Simulation summary

- Zn4BeS5 [I-4]: r2SCAN+rVV10 calculated band gap 3.24 eV
- MgCrSi4O10 [P4/ncc]: r2SCAN+U with the gap of HSE06, with independent particles film's extinction coefficient k at 193 nm 0.09, film's refractive index n at 193 nm 1.79
- lithium niobite (LiNbO2): DD-r2SCANH with spin-orbit coupling excess of the least direct gap over the band gap by DD-r2SCANH 0.00 eV
- Cu2MgIn2S5 [Cm, no. 8]: the Bethe-Salpeter equation for an X-ray absorption spectrum (on r2SCAN's bands) (remark: at one of S's 5 sites) cross-section at the first peak of the S K edge by the Bethe-Salpeter equation 0.28 Mb